trigonal CsYHgBr₆ (P312) (pressure: 1 GPa) was studied in GGA-PBEsol, where its average high-frequency dielectric constant equals 3.680, its orientationally averaged refractive index in the long-wavelength limit equals 1.918 and its optical birefringence (extraordinary minus ordinary) equals -0.144.

rhombohedral Ba₃Ta₂O₈ (R-3m) was studied in r²SCAN+D3(BJ), where its average high-frequency dielectric constant equals 3.460, its orientationally averaged refractive index in the long-wavelength limit equals 1.860 and its optical birefringence (extraordinary minus ordinary) equals 0.031.

monoclinic Ba₂CaWO₆ (C2/m) ([001] axis strained uniaxially by -1%) was studied in GGA-PBEsol, where its average high-frequency dielectric constant equals 4.589 and its orientationally averaged refractive index in the long-wavelength limit equals 2.142.

orthorhombic ordered Cd₀.₂₅Zn₀.₇₅S (Amm2) was studied in GGA-PBEsol, where its average high-frequency dielectric constant equals 6.199 and its orientationally averaged refractive index in the long-wavelength limit equals 2.490.

Within GGA-PBEsol, Li2InGaTe4 (I-42m) (remark: doubtful) is found to have an average high-frequency dielectric constant of 7.946 and an orientationally averaged refractive index in the long-wavelength limit of 2.819.

triclinic ZnSc₂SSe₃ (P1) was studied in GGA-PBEsol, where its average high-frequency dielectric constant equals 6.449 and its orientationally averaged refractive index in the long-wavelength limit equals 2.539.

Within r²SCAN+D3(BJ)-ATM, AgGaBr2I2 (P1) is found to have an average high-frequency dielectric constant of 3.591 and an orientationally averaged refractive index in the long-wavelength limit of 1.895.

Within r²SCAN+D3(BJ), rhombohedral BaIn₂SnO₆ (R3) is found to have an average high-frequency dielectric constant of 4.315 and an orientationally averaged refractive index in the long-wavelength limit of 2.077.

orthorhombic BeCd₃Se₂Te₂ (Cmm2) was studied in GGA-PBEsol (remark: doubtful), where its average high-frequency dielectric constant equals 8.177, its Tr(κL)/3 at room temperature equals 4.107 W/mK, its directionally averaged lattice thermal conductivity at room temperature without isotope scattering equals 4.181 W/mK and its orientationally averaged refractive index in the long-wavelength limit equals 2.860.

Within r²SCAN+D4, orthorhombic Mg₃SeS₂ (Cmcm) is found to have an average high-frequency dielectric constant of 5.222 and an orientationally averaged refractive index in the long-wavelength limit of 2.285.

CdZnAl3InO8 (Cm) was studied in GGA-PBEsol, where its average high-frequency dielectric constant equals 4.033 and its orientationally averaged refractive index in the long-wavelength limit equals 2.008.

monoclinic CsVOCl₄ (C2) was studied in r²SCAN+D3(BJ)-ATM, where its average high-frequency dielectric constant equals 3.073 and its orientationally averaged refractive index in the long-wavelength limit equals 1.753.